Computed values

We ran HSE06-D3(BJ)//r²SCAN+rVV10 with a CCSD(T) cluster correction on the reaction Si-H* + SiH2(NMe2)2 → Si-SiH2(NMe2)* + HNMe2 (ligand exchange on a hydrogen-ended surface) on 2×1-reconstructed Si(100) surface with each dimer atom capped by a single hydrogen atom (1.18 nm² cell) (remark: not checked against measurements; the by-product is still bonded) and found that its reaction energy ΔE<sub>r</sub> before product desorption, referenced to the separated reactants is 0.44 eV. We ran rev-vdW-DF2 on the MoOCl<sub>4</sub>* + H* → MoOCl<sub>3</sub>* + HCl* reaction on the tetragonal polymorph of MoSi<sub>2</sub>, (110) surface, Mo/Si-terminated (remark: this method puts whole depositions too far uphill) and found that its energy of reaction with all species adsorbed separately is 0.42 eV. We ran rev-vdW-DF2 on BH<sub>3</sub>(a) → BH<sub>2</sub>(a) + H(a) on the Rh(211) surface with a preadsorbed boron density of 10.3 atoms/nm² (1.07 nm² cell) (remark: not checked against measurements) and found that its energy of reaction with all species adsorbed separately is -0.40 eV. When Ru(OH)* → Ru* + OH* on the Al/Ru-terminated (110) surface of RuAl is calculated with r²SCAN+rVV10//rev-vdW-DF2 (remark: this method puts whole depositions too far uphill; the slab's lower magnetic state isn't used), the energy of reaction with all species adsorbed separately is 0.03 eV. We ran r²SCAN+rVV10 on the reaction Si-CH3 + H2S → Si-SH + CH4 of one molecule with one Si-CH3 bond in OSG network (SiCOH) of composition Si<sub>30</sub>C<sub>10</sub>O<sub>55</sub>H<sub>30</sub> with a third as many CH3 groups as silicon atoms (lowest found in a search over such bonds) (remark: this method missed its lab check on reaction energies; the glass is a bond-switching model) and found that its ΔE<sub>rxn</sub> (vs. free molecule + empty glass, by-product removed to the gas phase, negative = favourable) is -0.68 eV. When CH<sub>3</sub>C(CH<sub>2</sub>)(CH<sub>3</sub>)NH<sub>2</sub>* dissociation to CH<sub>3</sub>C(CH)(CH<sub>3</sub>)NH<sub>2</sub>* + H* at the (0001) surface of cobalt is calculated with r²SCAN+rVV10//rev-vdW-DF2 (remark: not checked against measurements), the energy of reaction with all species adsorbed separately is -0.14 eV. We ran r²SCAN+rVV10//rev-vdW-DF2 on the reaction SiHCl3* → SiHCl2* + Cl* on Si-terminated PtSi(011) (axes b < a < c) precovered with 5.1 F per nm² (1.58 nm² cell) (remark: not checked against measurements; the surface itself rearranges; the layer rearranges into a higher form than its reference, and a lower one may exist) and found that its energy of reaction with all species adsorbed separately is 0.08 eV. When the AlH(CH<sub>3</sub>)<sub>2</sub>* → AlH(CH<sub>3</sub>)* + CH<sub>3</sub>* step on a mixed Al/Sc-terminated Al<sub>3</sub>Sc(111) slab carrying 8.6 co-adsorbed Cl per nm² (1.16 nm² cell) is calculated with rev-vdW-DF2 (remark: this method puts whole depositions too far uphill; an adsorbed state may be short-lived), the energy of reaction with all species adsorbed separately is -0.03 eV. When the reaction Al(N(CH3)2)2(acac)* → Al(N(CH3)2)(acac)* + N(CH3)2* on Al-terminated Ni2Al3(10-11) (acac: acetylacetonate) is calculated with optB88-vdW//rev-vdW-DF2 (remark: this method puts whole depositions too far uphill), the energy of reaction with all species adsorbed separately is -0.17 eV. We ran r²SCAN+rVV10//rev-vdW-DF2 on the adsorbed-state conversion of Hf(NH<sub>2</sub>)Cl into Hf(HCl)(NH) on (100)-oriented HfN with hafnium/nitrogen surface termination (remark: this method puts whole depositions too far uphill) and found that its energy of reaction with all species adsorbed separately is 3.58 eV. When CH<sub>3</sub>CH<sub>2</sub>OH(a) → CH<sub>3</sub>CHOH(a) + H(a) on the Ir(111) surface with a preadsorbed chlorine density of 7.8 atoms/nm² (1.03 nm² cell) is calculated with rev-vdW-DF2 (remark: not checked against measurements; the layer rearranges into a higher form than its reference, and a lower one may exist; the search may have missed a lower arrangement of the layer), the energy of reaction with all species adsorbed separately is 0.75 eV. When the reaction Ni(tmeda)(C2H4)Cl* → Ni(tmeda)Cl* + C2H4* on Al-terminated NiAl(100) (tmeda: tetramethylethylenediamine) is calculated with RPBE//rev-vdW-DF2 (remark: this method puts whole depositions too far uphill; a bond is so stretched that an adsorbate may be little more than its pieces), the energy of reaction with all species adsorbed separately is -1.90 eV. When the reaction Sn-O + H2 → Sn-H + H-O of one molecule with one Sn-O bond in amorphous ZnSnO<sub>3</sub> network (at one 2.09 Å bond picked as typical, with the attacked Sn bonded to 6 O, and the leaving O to 2 Sn and 1 Zn at angles of 98° and 108° to the bond) is calculated with r²SCAN on r²SCAN+rVV10 geometries (remark: the same calculation in r2SCAN+rVV10 missed its lab check on reaction energies; a learned potential made the glass; other bonds change too; the search is unsure in glasses with a metal; reducing the cations instead may be far more favourable), the overall reaction energy from the free gas molecule and guest-free glass to the product (negative if downhill) is 1.83 eV. We ran optB88-vdW//rev-vdW-DF2 on H<sub>2</sub>O(ads) → OH(ads) + H(ads) on Mo(110) at a (CH<sub>3</sub>)<sub>3</sub>CN precoverage of 2.9 nm⁻² (1.75 nm² cell) (remark: not checked against measurements) and found that its energy of reaction with all species adsorbed separately is -1.60 eV. When the reaction Si-C + HBr → Si-Br + H-C of one molecule with one Si-C bond in a-SiC:H (42 at.% H, Si<sub>40</sub>C<sub>44</sub>H<sub>60</sub>) (at one 1.92 Å bond picked as typical, with the attacked Si bonded to 4 C, and the leaving C to 2 H and 2 Si at angles of 103°, 109° and 120° to the bond) is calculated with PBE0-D3(BJ) on r²SCAN+rVV10 geometries (remark: the same calculation in r2SCAN+rVV10 missed its lab check on reaction energies; the glass is a bond-switching model), the overall reaction energy from the free gas molecule and guest-free glass to the product (negative if downhill) is 1.88 eV. When Si<sub>2</sub>H<sub>6</sub>* dissociation to 2 SiH<sub>3</sub>* on Ru(10-15) pre-covered with 8.9 O atoms/nm² (1.35 nm² cell) is calculated with RPBE//rev-vdW-DF2 (remark: not checked against measurements; it may split as it lands; the layer rearranges into a higher form than its reference, and a lower one may exist; the search may have missed a lower arrangement of the layer), the energy of reaction with all species adsorbed separately is -2.02 eV. When the reaction SiBr* + H* → HBr* + Si* on Si/Ti-terminated C54-TiSi2(131) (axes a < b < c) is calculated with r²SCAN+rVV10//rev-vdW-DF2 (remark: not checked against measurements), the energy of reaction with all species adsorbed separately is 0.12 eV. We ran r²SCAN+rVV10 on the etch step (*Ge)SiCl3 + *Ge-Cl → *Ge + *Ge + SiCl4(g) (SiCl4 leaving, with a neighbour's Cl; once the site has reacted with 2 Cl2) on Si<sub>0.5</sub>Ge<sub>0.5</sub>(100)-2×1 with one Cl saturating the dangling bond of each dimer atom (at the Si that starts bonded to Cl at 2.07, Cl at 2.07, Cl at 2.08, Cl at 2.68 and Ge at 2.55 Å, whose 2.55 Å bond breaks, 1.22 nm² cell) (remark: not checked against measurements; includes the strain of a crowded layer; may include the relief of strain in an etched pit; one random arrangement of the alloy) and found that its ΔE (adsorbed products, before desorption) is -1.86 eV. When the etch step (*Ge)SiF3 → *GeF + SiF2(g) (SiF2 leaving) on Ge(111), with one H on each top Ge atom (1.25 nm² cell) is calculated with HSE06-D3(BJ)//r²SCAN+rVV10 with a CCSD(T) cluster correction (remark: not checked against measurements), the ΔE (adsorbed products, before desorption) is 2.68 eV. We ran r²SCAN+rVV10 on the reaction Hf-O + H2S → Hf-SH + H-O of one molecule with one Hf-O bond in amorphous HfO<sub>2</sub> network (at one 2.12 Å bond picked for a low transition state, with the attacked Hf bonded to 7 O, and the leaving O to 3 Hf at angles of 103° and 141° to the bond) (remark: this method missed its lab check on reaction energies; a learned potential made the glass; other bonds change too; the search is unsure in glasses with a metal; the attacked bond doesn't fully break) and found that its overall reaction energy from the free gas molecule and guest-free glass to the product (negative if downhill) is 0.60 eV. We ran RPBE//r²SCAN+rVV10 on the reaction O-H* + O-Ti(C5Me5)(OMe)2* → (O)2Ti(C5Me5)(OMe)* + MeOH (later ligand exchange; following O-H* + Ti(C5Me5)(OMe)3 → O-Ti(C5Me5)(OMe)2* + MeOH; the grafted Ti is bonded to one O of the surface) on a-SiO<sub>2</sub> (4.1 OH/nm²) (1.45 nm² cell) (remark: not checked against measurements; one patch of a glass that a learned potential made) and found that its ΔE<sub>r</sub> (to separated products, best site found) is 0.38 eV. When the ligand transfer F* + SiCl3(CH3) → Cl* + SiFCl2(CH3), which hands Cl to a top Al atom (originally bonded to 5 F) on α-AlF<sub>3</sub>(01-12), five-coordinated site (1.92 nm² cell) is calculated with r²SCAN+rVV10 (remark: not checked against measurements; the ligand ends on another atom), the energy of the separated products relative to the separated reactants is -0.17 eV and the desorption energy of the gaseous reaction product is 0.64 eV. We ran optB88-vdW//rev-vdW-DF2 on SiH<sub>4</sub>* dissociation to SiH<sub>3</sub>* + H* over Si-precovered, Si-terminated tetragonal WSi<sub>2</sub>(112) (14.5 adatoms/nm²) (1.24 nm² cell) (remark: not checked against measurements; the surface itself rearranges; the layer rearranges into a lower form than its reference; an adsorbed state may be short-lived; the search may have missed a lower arrangement of the layer) and found that its energy of reaction with all species adsorbed separately is -1.70 eV. When the reaction Si-O + NH3 → Si-NH2 + H-O of one molecule with one Si-O bond in amorphous ZrSiO<sub>4</sub> network (at one 1.68 Å bond picked as typical, with the attacked Si bonded to 4 O, and the leaving O to 2 Si and 1 Zr at angles of 87° and 123° to the bond) is calculated with PBE0-D3(BJ) on r²SCAN+rVV10 geometries (remark: the same calculation in r2SCAN+rVV10 missed its lab check on reaction energies; a learned potential made the glass; other bonds change too; the search is unsure in glasses with a metal), the overall reaction energy from the free gas molecule and guest-free glass to the product (negative if downhill) is 0.98 eV. When the etch step (*N)2(*NH)SiF + HF(g) + NH3(g) → (*N)2SiF2···*NH2 + NH3(g) (HF adding across the Si-N back bond (to *NH), with NH3 as the proton's relay) on amorphous Si<sub>3</sub>N<sub>4</sub> surface with 4.3 F/nm² and 4.3 NH/nm² (at the Si that starts bonded to F at 1.59, N at 1.69, N at 1.80 and N at 1.84 Å, 1.16 nm² cell) is calculated with r²SCAN+rVV10 (remark: not checked against measurements; its edge-sharing tetrahedra may be unusually reactive; one patch of a glass that a learned potential made; one site of one small amorphous model; other bonds change too; the surface is metastable, as it has a lower form), the E<sub>rxn</sub> (non-interacting products minus non-interacting reactants) is -2.92 eV, the reaction energy before product desorption (relative to isolated reactants) is -3.64 eV and the energy required to desorb the volatile reaction product is 0.72 eV. We ran r²SCAN+rVV10 on the etch step *NiBr + *Br → NiBr2(g) (the Ni is an adatom, and takes Br from the terrace) on Ni(111) with 1.2 Br per nm² on its terrace (0.83 nm² cell) (remark: not checked against measurements) and found that its reaction energy with the adsorbed products as the final state is -0.10 eV. We ran RPBE//r²SCAN+rVV10 on the etch step *WO + *F → WOF(g) (the W is an adatom, and takes F from the terrace) on W(110) whose terrace holds 0.9 F atoms per nm² (1.13 nm² cell) (remark: not checked against measurements) and found that its reaction energy with the adsorbed products as the final state is -1.03 eV and its ΔE<sub>reaction</sub> (product adsorbed, most stable form found) is -1.27 eV. We ran rev-vdW-DF2//r²SCAN+rVV10 on the etch step *AlF + *O + HF(g) + H2O(g) → *AlF-F + *O-H + H2O(g), where F is shared with Al (HF splitting its H-F bond over AlF and O, with H2O as the proton's relay) on α-Al<sub>2</sub>O<sub>3</sub>(1-102) fluorinated to 8.2 terminal F and 8.2 bridging F per nm² (at a site with one Al that starts bonded to O at 1.83, O at 1.85, O at 1.88, O at 1.94, O at 2.00 and F at 1.93 Å, 1.22 nm² cell) (remark: not checked against measurements; other bonds change too; the surface is metastable, as it has a lower form) and found that its E<sub>rxn</sub> (non-interacting products minus non-interacting reactants) is 0.50 eV and its energy of the separated products relative to the separated reactants for the best site found is -0.53 eV. When the reaction Si-O + HBr → Si-Br + H-O of one molecule with one Si-O bond in amorphous HfSiO4 (at one 1.61 Å bond picked for a low transition state, with the attacked Si bonded to 4 O, and the leaving O to 1 Si and 1 Hf at an angle of 109° to the bond) is calculated with PBE0-D3(BJ) on r²SCAN+rVV10 geometries (remark: the same calculation in r2SCAN+rVV10 missed its lab check on reaction energies; a learned potential made the glass; other bonds change too; the search is unsure in glasses with a metal; the attacked bond doesn't fully break), the overall reaction energy from the free gas molecule and guest-free glass to the product (negative if downhill) is 0.07 eV. When the reaction O-H* + O-Sn(OH)3* → (O)2Sn(OH)2* + H2O (condensation; following O-H* + SnCl4 → O-SnCl3* + HCl and then O-SnCl3* + H2O → O-SnCl2(OH)* + HCl and then O-SnCl2(OH)* + H2O → O-SnCl(OH)2* + HCl and then O-SnCl(OH)2* + H2O → O-Sn(OH)3* + HCl; the grafted Sn is bonded to one O and one OH of the surface) on hydroxylated rutile SnO<sub>2</sub>(110) with 4.7 terminal OH and 4.7 μ-OH per nm² (1.29 nm² cell) is calculated with HSE06-D3(BJ)//r²SCAN+rVV10 (remark: not checked against measurements; sensitive to the slab's thickness), the reaction energy including product desorption is 1.26 eV, the best-site reaction energy, products separated is 1.00 eV, the ΔE(ads. products), pre-desorption reaction energy is 0.12 eV and the energy cost of desorbing the gaseous product from the surface is 1.15 eV. When the elementary step *Zn(C<sub>2</sub>H<sub>5</sub>) + *PtF<sub>6</sub> → *Zn(C<sub>2</sub>H<sub>5</sub>)F + *PtF<sub>5</sub> on the Pt(111) surface is calculated with RPBE//rev-vdW-DF2 (remark: this method puts whole depositions too far uphill), the energy of reaction with all species adsorbed separately is -0.16 eV. When the reaction Hf-O + HCl → Hf-Cl + H-O of one molecule with one Hf-O bond in amorphous Hf2Si2O5N2 (at one 1.97 Å bond picked as typical, with the attacked Hf bonded to 4 O and 2 N, and the leaving O to 2 Hf at an angle of 132° to the bond) is calculated with rev-vdW-DF2 on r²SCAN+rVV10 geometries (remark: the same calculation in r2SCAN+rVV10 missed its lab check on reaction energies; a learned potential made the glass; other bonds change too; the search is unsure in glasses with a metal; the molecule falls apart with no barrier; the attacked bond doesn't fully break), the overall reaction energy from the free gas molecule and guest-free glass to the product (negative if downhill) is 0.41 eV.